Within mBEEF, NbVP8 (C2) (remark: doubtful: it includes the strain energy of another functional's geometry) is found to have a mixing energy relative to VP$_{4}$ and NbP$_{4}$ in the C2/c structure of 15.73 meV per atom.